YTiIr$_2$ (Fm-3m, no. 225) was studied in DFT-r2SCAN, where its average volume per atom equals 17.4 Å3/atom.